DFT results

DFT-r2SCAN predicts that Ni3PtGeSi3 in No. 6 has a density of states within about 0.4 eV of the Fermi level of 0.294 states/eV per atom and an energy of mixing from Ni4GeSi3 and Pt4GeSi3 in the Pm structure of -1.637 meV/atom.
DFT-PBEsol gives a Hf-on-Th substitution (16-fold site) in PuNi3-type ThFe3 (dopant: Hf, 16.7%) a density of states within about 0.4 eV of the Fermi level of 1.200 states/eV per atom, a spin polarisation near the Fermi level of -35.66 %, a net spin moment of the cell of 32.32 μB and a largest spin moment on one atom of 2.212 μB.
DFT (LDA) predicts that a neutral Te-site vacancy in HfMoS3Te in No. 156 (24-atom host supercell) (remark: doubtful) has a density of states within about 0.4 eV of the Fermi level of 0.415 states/eV per atom.
DFT-PBEsol gives a neutral N interstitial in HfB2 in P-3m1 (54-atom cell) a density of states within about 0.4 eV of the Fermi level of 0.120 states/eV per atom.
DFT-PBE gives a neutral Al-site vacancy (next to 9 Al and 2 Ru) in RuCoAl12 in No. 38 (28-atom host supercell) a density of states within about 0.4 eV of the Fermi level of 0.321 states/eV per atom.
DFT-r2SCAN predicts that a neutral Cu-on-P antisite defect in CaCuP in No. 194 (24-atom host supercell) has a density of states within about 0.4 eV of the Fermi level of 0.216 states/eV per atom.
rev-vdW-DF2 gives a Ge-on-Si substitution (site 3 of 4) in TiTaSi4 in No. 38 (dopant: Ge, 25%) a density of states within about 0.4 eV of the Fermi level of 0.433 states/eV per atom.
DFT-PBEsol predicts that SrHfBiSb5 in No. 123 has a density of states within about 0.4 eV of the Fermi level of 0.606 states/eV per atom.
DFT-PBEsol gives a neutral C interstitial in MnGa4 in Im-3m (30-atom cell) a density of states within about 0.4 eV of the Fermi level of 0.347 states/eV per atom, a spin polarisation near the Fermi level of 2.32 %, a net spin moment of the cell of 0.246 μB and a largest spin moment on one atom of 0.921 μB.
DFT-PBEsol predicts that a neutral Au vacancy (next to 12 Au) in CrAu7 in Fm-3m (32-atom cell) has a density of states within about 0.4 eV of the Fermi level of 0.358 states/eV per atom, a spin polarisation near the Fermi level of 12.58 %, a net spin moment of the cell of 17.68 μB and a largest spin moment on one atom of 3.709 μB.
DFT (LDA) gives Br substituting for Te (site 2 of 6) in HfZrSeTe3 in P3m1 (1 in 18) a density of states within about 0.4 eV of the Fermi level of 0.318 states/eV per atom.
r2SCAN+rVV10 gives Sr3Ta2NbO9 in P-3m1 a density of states within about 0.4 eV of the Fermi level of 0.225 states/eV per atom and an energy of mixing from SrTaO3 and SrNbO3 in the Pm-3m structure of -8.806 meV/atom.
DFT-PBEsol gives a Bi-on-Ta substitution in TaMoSe4 in No. 187 (1 in every 4 substituted) a density of states within about 0.4 eV of the Fermi level of 0.270 states/eV per atom.
r2SCAN+D3(BJ) gives a Sn-on-Tl substitution in B2 MgTl (dopant: Sn, 25%) a density of states within about 0.4 eV of the Fermi level of 0.380 states/eV per atom.
DFT-PBEsol gives a Zn-on-Si substitution in Ni2GeSi in No. 11 (1 in every 8 substituted) a density of states within about 0.4 eV of the Fermi level of 0.285 states/eV per atom.
DFT-PBE gives a neutral In vacancy in rock-salt InN in Fm-3m (32-atom cell) (remark: doubtful) a density of states within about 0.4 eV of the Fermi level of 0.377 states/eV per atom.
DFT (LDA) gives NbWSSe3 in No. 156 (remark: doubtful) a density of states within about 0.4 eV of the Fermi level of 0.413 states/eV per atom.
LAK gives a neutral Sb-site vacancy in SrAg4PSb in No. 160 (28-atom host supercell) a density of states within about 0.4 eV of the Fermi level of 0.148 states/eV per atom.
r2SCAN+SOC gives Pt3Zn3Al2 in No. 6 a density of states within about 0.4 eV of the Fermi level of 0.280 states/eV per atom.
DFT-PBE gives SnSi2Ge3 in P3m1 a density of states within about 0.4 eV of the Fermi level of 0.085 states/eV per atom.
DFT (LDA) predicts that a Cl-on-Se substitution (site 4 of 5) in Pt3SSe5 in No. 156 (dopant: Cl, 20%) has a density of states within about 0.4 eV of the Fermi level of 0.441 states/eV per atom.
rev-vdW-DF2 predicts that a neutral Ir-site vacancy in Ru5Ir in No. 155 (24-atom host supercell) has a density of states within about 0.4 eV of the Fermi level of 0.925 states/eV per atom.
WC gives a Mo-on-Ti substitution (site 1 of 2) in HfTiSi3Ge in No. 8 (1 in every 4 substituted) a density of states within about 0.4 eV of the Fermi level of 0.390 states/eV per atom.
DFT-PBEsol gives a Bi-on-Cr substitution in Ti3CrN4 in No. 221 (1 in every 4 substituted) a density of states within about 0.4 eV of the Fermi level of 0.371 states/eV per atom, a spin polarisation near the Fermi level of -1.26 %, a net spin moment of the cell of 6.36 μB and a largest spin moment on one atom of 2.150 μB.
DFT-r2SCAN predicts that full-Heusler Co2ZrGa in Fm-3m has a density of states within about 0.4 eV of the Fermi level of 0.480 states/eV per atom, a spin polarisation near the Fermi level of 43.45 % and a largest spin moment on one atom of 0.774 μB.
DFT-PBE predicts that a sheet of PdTaNbS6 has a density of states within about 0.4 eV of the Fermi level of 0.146 states/eV per atom.
DFT-PBEsol predicts that neutral interstitial O in Au2Ag in No. 164 (27-atom host supercell) has a density of states within about 0.4 eV of the Fermi level of 0.312 states/eV per atom.
DFT-PBE predicts that an Au-on-Ni substitution (next to 6 Si) in WNiSi in No. 38 (dopant: Au, 25%) has a density of states within about 0.4 eV of the Fermi level of 0.617 states/eV per atom.
DFT (LDA) gives cuprostibite (Cu2Sb) a density of states within about 0.4 eV of the Fermi level of 0.281 states/eV per atom.
r2SCAN+rVV10 predicts that NiRhAs2Se6 in No. 5 has a density of states within about 0.4 eV of the Fermi level of 0.458 states/eV per atom.
DFT-PBE predicts that an In-on-Sn substitution (site 1 of 2) in Sn2Si4CGe5 in No. 1 (1 in every 4 substituted) has a density of states within about 0.4 eV of the Fermi level of 0.153 states/eV per atom.
DFT-PBE predicts that Hf substituting for Zr (site 3 of 3) in Zr5C2N3 in R-3m (20% Hf) has a density of states within about 0.4 eV of the Fermi level of 0.252 states/eV per atom.